In1 O6 Sc3 (Pcca); DFT (r2SCAN); volume: 12.2 Å³/atom